First-principles data

When a Ga atom (bonded to 4 O at 1.80 to 1.87 Å) in amorphous InGaZnO4 (defect-free, quenched sample 3) is calculated with HSE06 on r2SCAN geometries (remark: such values missed their lab check; a learned potential made the glass), the quadrupole coupling C_Q of ⁷¹Ga is 17.1 MHz.